Calculated properties

crystal, space group, system, method, remark, result
BiGaO3, P63/mmc, lattice fixed to that of LuGaO3, vdW-DF2, -, calculated smallest valence-to-conduction band gap at the same k-point 1.928 eV
Mn3Fe4Ni, C2/m, -, DFT-PBEsol, -, formation energy per atom 0.11 eV atom⁻¹
ordered W0.6Mo0.4, Fmmm, (001) plane strained biaxially by +1%, EAM (force field), -, atomic volume 16.0 Å³/atom
ordered Cd0.5Hg0.5S, Pmm2, -, DFT-PBE, -, a-axis length 4.224 Å; unit cell dimension b 4.224 Å; lattice constant c 17.86 Å; ρ 5.896 g/cm^3; nearest-neighbor distance averaged over all atoms 2.579 Å; shortest Cd nearest-neighbour distance 2.571 Å
YCoS3, Pm-3m, -, DFT-PBEsol, -, ρ 4.742 g/cm^3; nearest-neighbor distance averaged over all atoms 2.385 Å; a-axis length 4.405 Å; Co-site bond length averaged over the 6 nearest neighbours 2.202 Å
HfNbAlC, P63mc, -, DFT-PBE, -, electronic density of states near the Fermi level (within about 0.4 eV) 0.321 states/eV per atom
alpha-MnS, Fm-3m, at 12 gigapascals, DFT (LDA), not the ground state, net magnetic moment μ 1.77 μ_B/atom
L12 Pt3Sn, Pm-3m, -, DFT-r2SCAN, without LO-TO splitting, top zone-centre optical mode 172 cm-1
Nb3CrO8, Immm, -, DFT-PBE, -, net magnetic moment μ 0.22 μ_B/atom
ordered Hg0.25Cd0.75S0.5Te0.5, P3m1, -, Stillinger-Weber (force field), -, atomic volume 29.1 Å³/atom
Cd5HgS2Se4, P3m1, -, DFT-r2SCAN, -, calculated E_gap 0.63 eV
ordered Hf0.5Zr0.5O2, C2/m, lattice fixed to that of HfTiO4, LAK, -, calculated smallest valence-to-conduction band gap at the same k-point 5.813 eV